{"compound": "orthorhombic Sn2Sr5As6", "space_group": "Pbam, #55", "method": "DFT (r2SCAN)", "calculated Kane energy of the transition across the least direct gap [eV]": 0.33}
{"compound": "tetragonal InMnCuSe3", "space_group": "P-4, #81", "method": "r2SCAN+rVV10", "calculated Kane energy of the transition across the least direct gap [eV]": 1.17}
{"compound": "orthorhombic SnZrO4", "space_group": "Cmmm, #65", "method": "DFT (r2SCAN)", "calculated Kane energy of the transition across the least direct gap [eV]": 0.00}
{"compound": "beta-ThNa2F6", "system": "gap: HSE06, wavelength: 150, thickness: 500", "method": "DFT (r2SCAN)", "calculated Kane energy of the transition across the least direct gap [eV]": 0.00}
{"compound": "tetragonal Mg4Te3Se", "space_group": "P-4m2, #115", "method": "r2SCAN+rVV10", "calculated Kane energy of the transition across the least direct gap [eV]": 3.88}
{"compound": "orthorhombic Nd3NSe3", "space_group": "Pnma, #62", "method": "DFT (r2SCAN)", "remark": "4f levels left out", "calculated Kane energy of the transition across the least direct gap [eV]": 0.00}
{"compound": "monoclinic Be5Te3Se2", "space_group": "C2, #5", "method": "DFT (r2SCAN)", "calculated Kane energy of the transition across the least direct gap [eV]": 0.02}
{"compound": "monoclinic SnLi2Se3", "space_group": "Cc, #9", "method": "DFT (r2SCAN)", "calculated Kane energy of the transition across the least direct gap [eV]": 1.27}
{"compound": "tetragonal SnMgCu2Te4", "space_group": "I-42m, #121", "method": "r2SCAN+rVV10", "calculated Kane energy of the transition across the least direct gap [eV]": 4.73}
{"compound": "V3O5", "space_group": "P2/c", "method": "r2SCAN+U", "calculated Kane energy of the transition across the least direct gap [eV]": 0.00, "calculated height of the onset of absorption above the band gap [eV]": 0.17, "birefringence at 589 nm": 0.206, "refractive index at 589 nm": 2.01}
{"compound": "orthorhombic GaLiS2", "system": "gap: G0W0, wavelength: 589, thickness: 500", "method": "DFT (r2SCAN)", "calculated Kane energy of the transition across the least direct gap [eV]": 3.13}
{"compound": "CrVO4-type VFeO4", "system": "gap: HSE06, wavelength: 193, thickness: 500", "method": "r2SCAN+U", "calculated Kane energy of the transition across the least direct gap [eV]": 0.00}
{"compound": "orthorhombic SrN6", "space_group": "Fddd, #70", "method": "DFT (r2SCAN)", "calculated Kane energy of the transition across the least direct gap [eV]": 0.00}
{"compound": "triclinic V4ZnCu3O14", "space_group": "P1, #1", "method": "r2SCAN+U", "calculated Kane energy of the transition across the least direct gap [eV]": 0.01, "calculated height of the onset of absorption above the band gap [eV]": 0.29, "birefringence at 589 nm": 0.334, "refractive index at 589 nm": 2.48}
{"compound": "tetragonal GeSi3", "space_group": "P-4m2, #115", "method": "DFT (r2SCAN)", "calculated Kane energy of the transition across the least direct gap [eV]": 0.21}
{"compound": "tetragonal HgAg2O2", "space_group": "P43212, #96", "system": "gap: HSE06, wavelength: 1550, thickness: 500", "method": "DFT (r2SCAN)", "calculated Kane energy of the transition across the least direct gap [eV]": 0.00}
{"compound": "wurtzite MgSe", "method": "DFT (r2SCAN)", "calculated Kane energy of the transition across the least direct gap [eV]": 4.39}
{"compound": "dolomite-type CaSnB2O6", "method": "DFT (r2SCAN)", "calculated Kane energy of the transition across the least direct gap [eV]": 2.41}
{"compound": "cubic Cr4FeMgO8", "space_group": "F-43m, #216", "method": "r2SCAN+U", "calculated Kane energy of the transition across the least direct gap [eV]": 0.29, "calculated height of the onset of absorption above the band gap [eV]": 0.10, "birefringence at 589 nm": 0.175, "refractive index at 589 nm": 2.35}
{"compound": "GaGeO3", "space_group": "P-31m", "system": "gap: HSE06, wavelength: 220, thickness: 500", "method": "DFT (r2SCAN)", "calculated Kane energy of the transition across the least direct gap [eV]": 3.84}
{"compound": "cubic spinel In2ZnO4", "system": "gap: HSE06, wavelength: 589, thickness: 500", "method": "DFT (r2SCAN)", "calculated Kane energy of the transition across the least direct gap [eV]": 0.00}
{"compound": "tetragonal Ga2GeTe", "space_group": "I-42d, #122", "system": "gap: HSE06, wavelength: 589, thickness: 500", "method": "DFT (r2SCAN)", "calculated Kane energy of the transition across the least direct gap [eV]": 11.64}
{"compound": "InGaS3", "space_group": "P61", "method": "r2SCAN+rVV10", "calculated Kane energy of the transition across the least direct gap [eV]": 1.57}
{"compound": "tetragonal BeZnTe2", "space_group": "P-4m2, #115", "method": "r2SCAN+rVV10", "calculated Kane energy of the transition across the least direct gap [eV]": 0.83}